We ran r2SCAN+rVV10 on SiH(NMe2)3 adsorbed on bare Cu2O(111) (not dissociated, surface concentration 0.81E14 cm-2) (remark: not checked against measurements; at best metastable, as a reacted form is lower in r2SCAN+rVV10) and found that its E_ads (negative for stable adsorption) is -1.72 eV.
When Al(C2H5)3 adsorbed on Al-terminated RuAl(100) precovered with 1.9 tmm per nm² (1.07 nm² cell, tmm: trimethylenemethane) is calculated with optB88-vdW//rev-vdW-DF2 (remark: the same calculation in rev-vdW-DF2 missed its lab check on clean surfaces), the adsorption energy (negative values indicate binding) is -1.71 eV and the change in E_ads with respect to the pristine surface (positive = less strongly bound) is -0.02 eV.
When SiF3I on the mixed cobalt/silicon-terminated CoSi (100) surface is calculated with r2SCAN+rVV10//rev-vdW-DF2 (remark: the same calculation in rev-vdW-DF2 missed its lab check; the slab's lower magnetic state isn't used), the adsorption energy (negative values indicate binding) is -0.84 eV and the energy of formation from HF(g), SiH4(g), HI(g) and H2(g) is -5.58 eV.
We ran r2SCAN+rVV10 on SF6 adsorption on NH2- and H-covered Si(100)-2×1, one NH2 and one H per dimer, all NH2 on the same side of the row (not dissociated, surface concentration 0.85E14 cm-2) (remark: not checked against measurements; at best metastable, as a reacted form is lower in r2SCAN+rVV10) and found that its E_ads (negative for stable adsorption) is -0.23 eV.
When SiCl2I2 adsorbed on Si-terminated NbSi2(10-12) is calculated with RPBE//rev-vdW-DF2 (remark: the same calculation in rev-vdW-DF2 missed its lab check), the adsorption energy (negative values indicate binding) is 0.33 eV and the energy of formation from HCl(g), SiH4(g), HI(g) and H2(g) is -2.17 eV.
We ran optB88-vdW//rev-vdW-DF2 on CH3CCH adsorbate on Mo5Si3(110), Si-terminated (remark: the same calculation in rev-vdW-DF2 missed its lab check) and found that its adsorption energy (negative values indicate binding) is -2.61 eV and its formation energy ΔEf with respect to gaseous CH4 and H2 is 2.16 eV.
We ran ωB97M-V//r2SCAN+rVV10 on the AlCl3 + chlorinated monoclinic HfO2(-111) system with 2.3 terminal and 6.9 bridging Cl per nm² (not dissociated, surface concentration 0.76E14 cm-2) (remark: not checked against measurements; counts from the monomer, though the vapour can be largely dimers) and found that its E_ads (negative for stable adsorption) is -1.05 eV.
We ran rev-vdW-DF2 on cyclo[C(CHCH3)CHCHCHCH]* on Ir(111) (remark: this method missed its lab check) and found that its adsorption energy (negative values indicate binding) is -3.68 eV and its formation energy ΔEf with respect to gaseous CH4 and H2 is 4.59 eV.
When N2O adsorbate on an unpassivated Si0.5Ge0.5(100) substrate, p(2×2) buckled-dimer reconstruction (not dissociated, surface concentration 0.82E14 cm-2) is calculated with r2SCAN+rVV10 (remark: this method missed its lab check; one random arrangement of the alloy; at best metastable, as a reacted form is lower in r2SCAN+rVV10), the E_ads (negative for stable adsorption) is -0.32 eV.
When Hf(NEtMe)4 adsorbed on dried amorphous SiO2, with strained, exposed Si and 1.4 free OH per nm² (not dissociated, surface concentration 0.69E14 cm-2) is calculated with RPBE-D3//r2SCAN+rVV10 (remark: the same calculation in r2SCAN+rVV10 missed its lab check; one small patch, and a learned potential made the glass; the surface is metastable, as it has a lower form; at best metastable, as a reacted form is lower in r2SCAN+rVV10), the E_ads (negative for stable adsorption) is -1.60 eV.
When HCl adsorbed on Si-terminated tetragonal MoSi2(112) precovered with 3.2 Cl per nm² (1.24 nm² cell) is calculated with rev-vdW-DF2 (remark: this method missed its lab check on clean surfaces), the adsorption energy (negative values indicate binding) is -0.37 eV and the change in E_ads with respect to the pristine surface (positive = less strongly bound) is -0.09 eV.
When SiH2Cl2 on the mixed silicon/titanium-terminated Ti5Si3 (0001) surface is calculated with r2SCAN+rVV10//rev-vdW-DF2 (remark: the same calculation in rev-vdW-DF2 missed its lab check; run without spin, with rev-vdW-DF2's change with spin added; the program warned about an electronic state; some starts fell apart, so it may be short-lived), the adsorption energy (negative values indicate binding) is -2.83 eV and the formation energy referenced to gas-phase HCl, SiH4 and H2 is -4.50 eV.
When HNEt2 adsorbed on bare Co(0001) (not dissociated, surface concentration 1.19E14 cm-2) is calculated with r2SCAN+rVV10 (remark: this method missed its lab check), the E_ads (negative for stable adsorption) is -1.27 eV.
We ran r2SCAN+rVV10 on H2 on a chlorinated rutile TiO2(110) slab with 2.6 terminal and 2.6 bridging Cl per square nanometre (not dissociated, surface concentration 0.87E14 cm-2) (remark: not checked against measurements; depends on the slab's thickness) and found that its E_ads (negative for stable adsorption) is -0.21 eV.
When surface-bound Cl atom on Si-terminated NiSi2(111) is calculated with rev-vdW-DF2 (remark: this method missed its lab check), the adsorption energy (negative values indicate binding) is -3.57 eV and the formation energy ΔEf with respect to gaseous HCl and H2 is -1.30 eV.
When AlMe2Cl adsorbed on bare In0.5Ga0.5As(110) (coverage 0.69 per nm², intact) is calculated with RPA+rSE@PBEsol//r2SCAN+rVV10 (remark: not checked against measurements; the alloy is an ordered stand-in; counts from the monomer, though the vapour can be largely dimers), the E_ads (negative for stable adsorption) is -1.63 eV.